Crystal & Symmetry & System & Functional & Remark & net spin magnetisation per cell [μB] & Largest on-site spin moment [μB] \\
\hline
Sn3O4 & P21/c & Fe substituting for Sn (3-fold site), 1 in 12 & DFT (PBEsol) & - & 4 & 3.710 \\
anticotunnite lithia & - & Re-on-Li substitution (Re_Li) (3-fold site), 12.5% Re doping & DFT (LDA) & - & 0.086 & 0.048 \\
Sr₂SnO₄ (distrontium stannate) & P4₂/ncm, no. 138 & Gd-on-Sr substitution (Gd_Sr), 1 out of 8 & hybrid DFT (HSE06) & doubtful & 7 & 6.919 \\
aluminate sodalite Sr₄Al₆O₁₂S & - & Sn-on-Al substitution (Sn_Al), 1 out of 12 & DFT (PBEsol) & doubtful: the moment doesn't fit the electron count, so bands are partly filled on this k-mesh & 0.750 & 0.092 \\
Al3 Ga4 N7 & Cm, no. 8 & Mn-on-Al substitution (Mn_Al) (site 2 of 3), 11.1% Mn doping & TM & - & 4.002 & 3.452 \\
stannite Cu₂HgSnTe₄ & - & Ni-on-Sn substitution (Ni_Sn), 1 out of 4 & HISS & doubtful: a hybrid seldom loses a moment, so this one has probably kept a false state from its start & 0.000 & 1.128 \\
Au1 Cl2 K1 & P6₃/mmc, no. 194 & Te-on-Cl substitution (Te_Cl), 1 out of 16 & DFT (PBEsol) & - & 1.003 & 0.378 \\
Ni3V2O8 & Cmce & Mo substituting for V, 1 in 4 & vdW-DF2 & - & 11 & 1.487 \\